Simulation summary

compound, system, method, remark, result
"amorphous Si3N4, surface groups: 4.3 NH2/nm² + 4.3 NH/nm²", "reaction [C2H3O2]* + Hf(OtBu)4 → OtBu* + [C2H3O2]Hf(OtBu)3 (Hf(OtBu)4 = tetrakis(tert-butoxo)hafnium) at a full inhibitor layer of acetic acid (bound by AcOH + NH2* → C2H3O2* + NH3; 4.3 per nm²), 1.16 nm² supercell", optB88-vdW//r²SCAN+rVV10, "not checked against measurements; a higher saddle may lie on the way; crowded by its periodic images; from a constrained structure, not a true saddle; its edge-sharing tetrahedra may be unusually reactive; one patch of a glass that a learned potential made; the slab has a lower form", energy barrier with respect to the adsorbed state 2.78 eV
phosphosilicate glass with one P to eight Si (modelled as Si32P4O74), "reaction P=O + NH3 → P(NH2)-OH of one molecule with one P=O bond, at the bond with the lowest transition state found", rev-vdW-DF2 on r²SCAN+rVV10 geometries, "barely checked against measurements; the glass is a bond-switching model; probably about 0.2 eV too low, to judge by coupled cluster on molecules; includes the molecule's move from another atom, where it may react more easily", activation energy E_a from the lowest-energy pre-reaction state at the bond 1.51 eV
2×2-reconstructed AlN(0001) surface with N adatoms and H coverage, "reaction NH2(g) + H* → NH3(g) (abstraction by a radical) at a surface N adatom, 1.00 nm² surface cell", r²SCAN+rVV10, this method missed its lab check on barriers; no saddle was found; the barrier may be largely the molecule's release from another site; the surface has already gained unpaired spins, activation energy with respect to the adsorbed reactant 2.27 eV
otherwise H-terminated Ge(110), "reaction SiH3Cl(g) → SiH3* + Cl* (dissociative adsorption) at two bonded surface atoms (bare Ge and bare Ge), 1.36 nm² surface cell", RPBE//r²SCAN+rVV10, r2SCAN+rVV10 missed its lab check on barriers, "activation energy with respect to the adsorbed reactant 0.61 eV; ΔE_TS with reactants at infinite separation as reference 0.82 eV; activation energy for the back reaction 1.43 eV; energetic span δE, max(E_j − E_i) with state j after state i 0.82 eV"
"NH2/OH/NH-terminated amorphous Si2N2O (1.7, 3.4 and 3.4 groups/nm², respectively)", "reaction NH2* + aniline → NHPh* + NH3, 1.18 nm² supercell", rev-vdW-DF2//r²SCAN+rVV10, r2SCAN+rVV10 missed its lab check on barriers; a lower path may exist; its edge-sharing tetrahedra may be unusually reactive; one patch of a glass that a learned potential made; the slab has a lower form, energy barrier with respect to the adsorbed state 1.57 eV; ΔE‡ relative to the separated reactants 0.82 eV
"Ru (0001), bare", "reaction C2F3O2* → C2F3O* + O* at a full inhibitor layer of CF3COOH (bound by CF3COOH → C2O2F3* + ½ H2; 6.3 per nm²), 1.57 nm² supercell", r²SCAN+rVV10, this method missed its lab check on layers' densities and losses, kinetic barrier 1.37 eV
"Co (0001), bare", "reaction Mo(C6H6)2 → Mo(C6H6)* + C6H6*, 0.84 nm² supercell", rev-vdW-DF2//r²SCAN+rVV10, r2SCAN+rVV10 missed its lab check on barriers; a higher saddle may lie on the way; crowded by its periodic images; the adsorbed molecule has a nearly broken bond; the saddle covers only part of the step, energy barrier with respect to the adsorbed state 1.05 eV
"hydroxylated α-Al2O3(0001), with 15.3 bridging OH per nm²", "reaction O-Hf(NEtMe)3* + H2O → O-Hf(NEtMe)2(OH)* + HNEtMe (co-reactant's ligand exchange; following O-H* + Hf(NEtMe)4 → O-Hf(NEtMe)3* + HNEtMe; the grafted Hf is bonded to one O and two OH of the surface), 1.37 nm² cell", ωB97M-V//r²SCAN+rVV10, r2SCAN+rVV10 missed its lab check on barriers, activation energy with respect to the adsorbed reactant 0.99 eV; ΔE_TS with reactants at infinite separation as reference 0.38 eV; reverse reaction barrier relative to the adsorbed product state 1.66 eV